{"formula": "single Cu adatom on Cu(111) with a 3:1 Cu:Pb mixed surface layer", "xc": "r2SCAN+rVV10", "remark": "the added element's arrangement is assumed", "adatom–Cu bond length (shortest) at the most stable site [Å]": 2.37, "zad − z_top(clean) at the lowest-energy site [Å]": 0.79, "net Bader charge at the lowest-energy adsorption site [e]": -0.01, "unsigned Hirshfeld spin moment of the adatom in its ground-state adsorption site [μB]": 0.00}